Computed values

Compound, Case, Theory, Hydrogen–oxygen bond distance in the defect center [Å], d(H···O) from the defect H to the closest acceptor it faces [Å]
ferroelectric orthorhombic hafnium oxide, "Sc-H pair (Sc_Hf–H_i), charge 0, C1 symmetry", RPBE at r2SCAN's lattice, 0.977, 2.034